First-principles data

PBEsol run on monoclinic YSc2AlInN5 [C2/m] finished: V/N = 12 Å^3/atom